Simulation summary

According to DD-PBE0 on HSE06 geometries, La on Zr's site in monoclinic ZrO2 (P21/c) (charge 0, spin 1/2, about C1 symmetry, nucleus: Zr with 7 O at 2.06 to 2.26 Å, 6.83 Å from the atom with the most spin) (remark: a lower, rearranged state exists) has a ⁹¹Zr quadrupole coupling constant CQ of -22.2 MHz and a Voronoi atomic spin population ρ of 0.000 electrons.
According to PBEsol on HSE06 geometries, a substitutional Cu impurity at the Hf site in HfZrO₄ (Pc) (polar orthorhombic phase, Hf and Zr in alternate (001) planes, charge -1, spin 1, about C1 symmetry, nucleus: Zr with 7 O at 2.04 to 2.28 Å, 3.5 Å from the atom with the most spin) (remark: not checked against measurements) has a ⁹¹Zr quadrupole coupling constant CQ of -20.9 MHz.